Formula & Space group & experiment & Method & ΔE_f [eV/atom] \\
\hline
YbLuGa4Al2 & P4/mmm, No. 123 & - & DFT (r2SCAN) & -0.47 \\
Ni3RhGe3Sb & Pm & - & DFT (r2SCAN) & -0.30 \\
wulfenite (lead(II) molybdate) & I41/a, No. 88 & formation enthalpy = -1.817 eV/atom (wulfenite, 298.15 K) & r²SCAN+rVV10 & -2.00 \\
CsRb2KCl4 & I4/mmm, No. 139 & - & r²SCAN+rVV10 & -2.27 \\
Co2TeO6 & P312, No. 149 & - & r²SCAN+U & -1.12 \\
Na3W4O13 & I4/mmm, No. 139 & - & r²SCAN+U & -2.20 \\
LiMnF3 & R32 & - & DFT (r2SCAN) & -2.96 \\
Sr2FeIrO6 & C2/m, No. 12 & - & DFT (r2SCAN) & -2.04 \\